orthorhombic WCu2S2Se2 [Fmm2, No. 42], at 4 GPa; PBE+D3(BJ); unit-cell parameter a: 7.526 Å; b: 7.668 Å; c-axis lattice parameter: 9.501 Å; calculated density: 6.457 g/cm^3; mean nearest-neighbour distance: 2.286 Å; shortest Se nearest-neighbour distance: 2.366 Å
klockmannite copper(II) selenide [P63/mmc, No. 194], at 9 GPa; PBEsol; unit-cell parameter a: 3.857 Å; c-axis lattice parameter: 16.51 Å; calculated density: 6.678 g/cm^3; mean nearest-neighbour distance: 2.278 Å; shortest Cu nearest-neighbour distance: 2.227 Å; distance from Cu to its farthest first-shell neighbor: 2.357 Å; vs lab value: CuSe (klockmannite (covellite type), P63/mmc) at ambient pressure: a = 3.939, c = 17.25 Å; CuSe (klockmannite, P63/mmc) at ambient pressure: density = 5.99 g/cm³ (natural mineral)
rhombohedral Sb2SeTe2 [R3m, No. 160], -0.5% uniaxial strain along [1-100]; PBE+D3(BJ); unit-cell parameter a: 4.180 Å; c-axis lattice parameter: 29.16 Å; calculated density: 6.500 g/cm^3; mean nearest-neighbour distance: 2.949 Å; shortest Te nearest-neighbour distance: 2.981 Å; distance from Te to its farthest first-shell neighbor: 3.170 Å
SnGeSiN4 [Pm], -1.2% biaxial strain in the (100) plane; PBEsol; unit-cell parameter a: 8.149 Å; b: 3.080 Å; c-axis lattice parameter: 8.042 Å; calculated density: 5.128 g/cm^3; mean nearest-neighbour distance: 1.809 Å; shortest Si nearest-neighbour distance: 1.715 Å
tetragonal Pd6TaSc [P4/mmm, No. 123]; PBEsol; unit-cell parameter a: 3.921 Å; c-axis lattice parameter: 7.863 Å; calculated density: 11.88 g/cm^3; mean nearest-neighbour distance: 2.745 Å; shortest Ta nearest-neighbour distance: 2.735 Å; distance from Ta to its farthest first-shell neighbor: 2.772 Å
orthorhombic BeIBr [Ima2, No. 46], -3.6% biaxial strain in the (001) plane; r2SCAN+D3(BJ); unit-cell parameter a: 5.551 Å; b: 5.735 Å; c-axis lattice parameter: 11.22 Å; calculated density: 4.015 g/cm^3; mean nearest-neighbour distance: 2.256 Å; shortest I nearest-neighbour distance: 2.405 Å
monoclinic Cu7Ni [C2/m, No. 12], -1.2% biaxial strain in the (001) plane; PBEsol; unit-cell parameter a: 8.607 Å; b: 4.983 Å; c-axis lattice parameter: 4.377 Å; calculated density: 9.417 g/cm^3; mean nearest-neighbour distance: 2.482 Å; shortest Cu nearest-neighbour distance: 2.476 Å
trigonal zirconium molybdate [P-3m1, No. 164]; PBE+D3(BJ); unit-cell parameter a: 5.924 Å; c-axis lattice parameter: 5.830 Å; calculated density: 3.853 g/cm^3; mean nearest-neighbour distance: 1.792 Å; shortest Zr nearest-neighbour distance: 2.083 Å; distance from Zr to its farthest first-shell neighbor: 2.083 Å; vs lab value: ZrMo2O8 (phase not stated): density = 3.9 g/cm³
tetragonal WMoO6 [P4mm, No. 99], -2.4% uniaxial strain along [110]; PBE; unit-cell parameter a: 5.258 Å; c-axis lattice parameter: 4.164 Å; calculated density: 5.422 g/cm^3; shortest O nearest-neighbour distance: 1.708 Å; average transverse strain: 1.031 %
trigonal MoYSe3 [P3m1, No. 156]; PBE+D3(BJ); unit-cell parameter a: 3.946 Å; c-axis lattice parameter: 9.524 Å; calculated density: 5.454 g/cm^3; mean nearest-neighbour distance: 2.555 Å; shortest Mo nearest-neighbour distance: 2.423 Å; distance from Mo to its farthest first-shell neighbor: 2.459 Å
monoclinic FeTm3Si3 [C2/m, No. 12]; PBE; unit-cell parameter a: 10.35 Å; b: 4.115 Å; c-axis lattice parameter: 13.32 Å; conventional-cell β: 111.1 deg
KLaPt2Sb2 [Pmm2], -1.5% biaxial strain in the (001) plane; PBE; unit-cell parameter a: 4.427 Å; b: 4.522 Å; c-axis lattice parameter: 7.982 Å; calculated density: 8.434 g/cm^3; mean nearest-neighbour distance: 2.884 Å; shortest K nearest-neighbour distance: 3.440 Å
orthorhombic NbZrHfN3 [Imm2, No. 44], -1% uniaxial strain along [100]; PBEsol; unit-cell parameter a: 3.134 Å; b: 4.461 Å; c-axis lattice parameter: 9.586 Å; calculated density: 10.03 g/cm^3; mean nearest-neighbour distance: 2.211 Å; shortest Hf nearest-neighbour distance: 2.180 Å
trigonal NiPtCo [P3m1, No. 156]; PBEsol; unit-cell parameter a: 2.617 Å; c-axis lattice parameter: 6.210 Å; calculated density: 14.09 g/cm^3; mean nearest-neighbour distance: 2.481 Å; shortest Ni nearest-neighbour distance: 2.413 Å; distance from Ni to its farthest first-shell neighbor: 2.649 Å
orthorhombic Ga9Pt2Y3 [Immm, No. 71], +1% biaxial strain in the (100) plane; PBE; unit-cell parameter a: 4.187 Å; b: 10.20 Å; c-axis lattice parameter: 12.46 Å; calculated density: 8.017 g/cm^3; mean nearest-neighbour distance: 2.707 Å; shortest Pt nearest-neighbour distance: 2.576 Å
orthorhombic RuNbO4 [Cmmm, No. 65], -0.5% biaxial strain in the (010) plane; r2SCAN; unit-cell parameter a: 6.476 Å; b: 6.621 Å; c-axis lattice parameter: 3.110 Å; calculated density: 6.424 g/cm^3; mean nearest-neighbour distance: 1.993 Å; shortest O nearest-neighbour distance: 1.976 Å